When Co3Pt2Cu3Al8 (space group Pmm2) is calculated with r²SCAN, the electronic DOS in a window of about ±0.4 eV centered on the Fermi energy is 0.291 states/eV per atom, the spin polarization near the Fermi level is 1.76 % and the maximum local spin moment is 0.887 μB. When Ni2ZnGa (space group Pmm2) is calculated with PBE, the electronic DOS in a window of about ±0.4 eV centered on the Fermi energy is 0.517 states/eV per atom. We ran LDA on HfTi₂O₅ (space group Cm) (+2.4% biaxial strain in the (001) plane) and found that its electronic DOS in a window of about ±0.4 eV centered on the Fermi energy is 0.416 states/eV per atom. We ran PBEsol on NbCoAl10 (space group R-3) and found that its electronic DOS in a window of about ±0.4 eV centered on the Fermi energy is 0.353 states/eV per atom. We ran PBE on Al₂LaB (space group P6₂22) (+1% uniaxial strain along [11-20]) and found that its electronic DOS in a window of about ±0.4 eV centered on the Fermi energy is 0.484 states/eV per atom, its energy relative to the unstrained structure is 0.573 meV atom⁻¹ and its stress along the uniaxial loading direction (positive for tension) is 1.060 GPa. We ran PBE on GaAuTe₂ (space group I4/mcm) and found that its electronic DOS in a window of about ±0.4 eV centered on the Fermi energy is 0.282 states/eV per atom. When Ti3W3Al2C4 (space group P-3m1) (-1.5% biaxial strain in the (10-10) plane) is calculated with optB88-vdW, the electronic DOS in a window of about ±0.4 eV centered on the Fermi energy is 0.347 states/eV per atom. We ran PBEsol on Ga₂ZnLi (space group P2/m) (on the lattice of LiCdGa2) and found that its electronic DOS in a window of about ±0.4 eV centered on the Fermi energy is 0.352 states/eV per atom. When Ga₃B₃N₄Sb₂ (space group P3m1) is calculated with rSCAN, the electronic DOS in a window of about ±0.4 eV centered on the Fermi energy is 0.178 states/eV per atom. When Nb2WMoSe8 (space group Pmm2) is calculated with rev-vdW-DF2 (remark: doubtful), the electronic DOS in a window of about ±0.4 eV centered on the Fermi energy is 0.489 states/eV per atom. When NiCo₃Si₄ (space group P2₁) (+1.5% biaxial strain in the (100) plane) is calculated with PBE+rVV10L (remark: doubtful: the average over energy may be far from the value at the Fermi level itself, and can even change the other way), the electronic DOS in a window of about ±0.4 eV centered on the Fermi energy is 0.380 states/eV per atom. When IrMoW₂O₈ (space group Cmm2) is calculated with AM05, the electronic DOS in a window of about ±0.4 eV centered on the Fermi energy is 0.510 states/eV per atom. We ran PBEsol on HfMo2N3 (space group P-6m2) (-1.2% biaxial strain in the (0001) plane) and found that its electronic DOS in a window of about ±0.4 eV centered on the Fermi energy is 0.385 states/eV per atom, its energy relative to the unstrained structure is 6.034 meV atom⁻¹ and its average in-plane stress (tensile positive) is -7.672 GPa. We ran r2SCAN+D3(BJ) on Zn₂LiO₃ (space group C2/c) (-1.6% uniaxial strain along [010]) (remark: doubtful) and found that its electronic DOS in a window of about ±0.4 eV centered on the Fermi energy is 0.544 states/eV per atom. When antiperovskite ZnCo₃N (no spin) is calculated with revPBE, the electronic DOS in a window of about ±0.4 eV centered on the Fermi energy is 1.228 states/eV per atom. When HfZrNbN3 (space group P3m1) is calculated with r2SCAN+SOC, the electronic DOS in a window of about ±0.4 eV centered on the Fermi energy is 0.366 states/eV per atom. We ran PBE on Zn₁₁Cd (space group Pmm2) (+1% biaxial strain in the (100) plane) (remark: doubtful) and found that its electronic DOS in a window of about ±0.4 eV centered on the Fermi energy is 0.263 states/eV per atom. When Ni₄Pd₂Co₃Fe₃ (space group Cm) (+2.4% uniaxial strain along [100]) is calculated with PBEsol, the electronic DOS in a window of about ±0.4 eV centered on the Fermi energy is 1.131 states/eV per atom, the spin polarization near the Fermi level is -58.67 %, the maximum local spin moment is 2.593 μB, the energy relative to the unstrained structure is 4.388 meV atom⁻¹ and the stress along the uniaxial loading direction (positive for tension) is 5.155 GPa. When ordered Ta₀.₂₅Nb₀.₇₅Se₂ (space group P2/m) (on the lattice of TaNb3S8) is calculated with PBE (remark: doubtful: the average over energy may be far from the value at the Fermi level itself, and can even change the other way), the electronic DOS in a window of about ±0.4 eV centered on the Fermi energy is 0.501 states/eV per atom. When ReMo₃S₈ (space group Pmm2) is calculated with optB88-vdW, the electronic DOS in a window of about ±0.4 eV centered on the Fermi energy is 0.242 states/eV per atom. We ran GFN1-xTB (tight binding) on ReMo₂WS₈ (space group P6̄m2) (+1% uniaxial strain along [11-20]) and found that its electronic DOS in a window of about ±0.4 eV centered on the Fermi energy is 0.207 states/eV per atom, its energy relative to the unstrained structure is 0.626 meV atom⁻¹ and its stress along the uniaxial loading direction (positive for tension) is 1.167 GPa. When GeSi₈C₃ (space group Cm) (-1% uniaxial strain along [001]) is calculated with PBE, the electronic DOS in a window of about ±0.4 eV centered on the Fermi energy is 0.109 states/eV per atom. When Nb₃HfO₈ (space group Cm) is calculated with r²SCAN (remark: doubtful), the electronic DOS in a window of about ±0.4 eV centered on the Fermi energy is 0.371 states/eV per atom. We ran PBE on CuCo2O4 (space group Fd-3m) (remark: doubtful) and found that its electronic DOS in a window of about ±0.4 eV centered on the Fermi energy is 0.620 states/eV per atom and its spin polarization near the Fermi level is -44.37 %. When Pb₃P₂As₄Cl₄ (space group P3m1) (at 4 GPa) is calculated with rev-vdW-DF2 (remark: doubtful), the electronic DOS in a window of about ±0.4 eV centered on the Fermi energy is 0.193 states/eV per atom. When AuO₂ (space group Fd3̄m) is calculated with LDA (remark: doubtful), the electronic DOS in a window of about ±0.4 eV centered on the Fermi energy is 0.973 states/eV per atom. We ran GFN1-xTB (tight binding) on Mo3ReS5Se3 (space group P3m1) (-1.2% uniaxial strain along [11-20]) (remark: doubtful: it relaxed to a cell whose proportions differ from the given one's by over 8%) and found that its electronic DOS in a window of about ±0.4 eV centered on the Fermi energy is 0.308 states/eV per atom, its energy relative to the unstrained structure is 0.835 meV atom⁻¹ and its stress along the uniaxial loading direction (positive for tension) is -1.191 GPa. We ran r²SCAN on TaHfSi₂O₈ (space group C2/m) (remark: doubtful) and found that its electronic DOS in a window of about ±0.4 eV centered on the Fermi energy is 0.086 states/eV per atom. We ran PBEsol on VMoCo2Si2 (space group Pmn21) (-0.75% biaxial strain in the (001) plane) and found that its electronic DOS in a window of about ±0.4 eV centered on the Fermi energy is 0.729 states/eV per atom, its energy relative to the unstrained structure is 1.845 meV atom⁻¹ and its average in-plane stress (tensile positive) is -3.324 GPa. We ran PBE on VNiTe₄ (space group P2₁/m) (+1.2% uniaxial strain along [010]) and found that its electronic DOS in a window of about ±0.4 eV centered on the Fermi energy is 0.573 states/eV per atom. When pyrite-type PdS2 (space group Pa-3) is calculated with r²SCAN, the electronic DOS in a window of about ±0.4 eV centered on the Fermi energy is 0.549 states/eV per atom. We ran PBE on PtBaSi (space group P2₁3) and found that its electronic DOS in a window of about ±0.4 eV centered on the Fermi energy is 0.281 states/eV per atom.